Computed values

We ran rSCAN on a two-dimensional crystal of Hf2SeSTe2 (remark: doubtful: it includes the strain energy of another functional's geometry) and found that its energy of mixing from HfSeTe and HfSTe as such sheets is -1.422 meV/atom.
When B_i^0 in rhodium dioxide (P42/mnm, No. 136) (simulation box of 24 atoms) is calculated with GGA-PBEsol, the largest shift of a host atom is 0.313 Å.
We ran r²SCAN on Nb3HfC4 (R-3m, No. 166) and found that its density of states within about 0.4 eV of the Fermi level is 0.303 states/eV per atom.
When AlCuCo (F-43m, No. 216) is calculated with PET-OMat-S (machine-learned potential), the volume is 14.1 Å³ per atom.
We ran SevenNet-0 (machine-learned potential) on 2H-silicon(0001) (hydrogen-terminated film, 9.5 Å thick) and found that its surface energy relative to the bulk and H2 molecules is -0.059 J/m².
We ran r²SCAN on Sb_Se in HgMgSeTe (R3m, No. 160) (site fraction 1/7) and found that its lattice constant a is 4.443 Å, its lattice constant c is 21.97 Å, its mean distance from the doped site to its 4 nearest neighbours is 2.743 Å and its change in volume per atom is 1.077 %.
When ordered Cd0.5Hg0.5Te (Cm, No. 8) is calculated with GGA-PBEsol, the lattice constant a is 15.25 Å, the lattice constant b is 4.600 Å and the lattice constant c is 13.00 Å.
When V_S^0 in greenockite (cadmium sulphide) (36-atom supercell, S-rich conditions) is calculated with DFT-LDA (remark: doubtful: it includes the strain energy of another functional's geometry), the defect formation energy is 3.35 eV.
When fct iron platinum(101) (17.5-Å-thick slab) is calculated with GGA-PBEsol, the work function is 5.18 eV.
When WTeMo2O12 (I4mm, No. 107) is calculated with GGA-PBE, the highest zone-centre vibration of the computed cell is 1013 cm⁻¹.
We ran GGA-PBE on Si_Ga (site 1 of 3) in Al3Ga3P2As4 (P3m1, No. 156) (site fraction 1/9) (remark: doubtful) and found that its calculated widest gap near the Fermi level is 0.705 eV.
We ran RPBE on InAlMg2P2O10 (P21, No. 4) and found that its mean electron mass is 0.56 electron masses.
When Fe substituting for Co in Heusler MnCo2Si (Fm-3m) (12.5% Fe) is calculated with RPBE, the density of states within about 0.4 eV of the Fermi level is 0.406 states/eV per atom, the spin polarisation near the Fermi level is 76.40 %, the net spin moment of the cell is 19 μB and the largest spin moment on one atom is 2.768 μB.
When In4Al3GaP6As2 (Pm) is calculated with PW91 (remark: doubtful: it includes the strain energy of another functional's geometry), the energy of mixing from In2Ga2P3As and In2Al2P3As in the R3m structure is 0.574 meV/atom.
We ran GGA-PBEsol on AlGaO3 (R3c) and found that its elastic constant C44 is 109.2 GPa, its Poisson's ratio (Hill average) is 0.273, its longitudinal speed of sound in a polycrystal is 8.631 km/s, its transverse speed of sound in a polycrystal is 4.824 km/s and its elastic Debye temperature is 765.8 K.
We ran GGA-PBEsol on V_Te^0 (next to 3 Bi) in a sheet of GeBi2Te4 (simulation box of 28 atoms) (remark: doubtful) and found that its electron affinity is 4.81 eV.
We ran DFT-LDA on a two-dimensional crystal of boron nitride (P-6m2, No. 187) (number of layers: 1) and found that its cleavage energy is 0.18 J/m².
When KO3Br(11-20) (R3m, No. 160) (11.8-Å-thick slab) is calculated with r²SCAN, the electron affinity is 2.18 eV.
When hafnium germanate (Cmmm, No. 65) is calculated with TASK, the calculated widest gap near the Fermi level is 2.782 eV and the calculated gap between filled and empty levels is 2.782 eV.
We ran MACE-MPA-0 (machine-learned potential) on the (010) surface of Pt2Mo-type VNi2 (Immm) (3.5 Å film) and found that its surface energy is 2.62 J/m².
When Pb substituting for Ga in ScIn2GaO6 (R3) (1 in 4) is calculated with GGA-PBE, the largest spin moment on one atom is 0.119 μB.
When a neutral Si interstitial in Si2N2O (Cmc21) (40-atom cell, from the pure elements) is calculated with MACE-MPA-0 (machine-learned potential), the defect formation energy is 4.31 eV.
We ran GGA-PBE on Hf2SnGeO8 (Immm) and found that its mean distance from Ge to its 6 nearest neighbours is 1.961 Å.
We ran GGA-PBEsol on Al2YGe2(11-20) (P-3m1, No. 164) (8.5-Å-thick slab) and found that its surface energy is 1.10 J/m².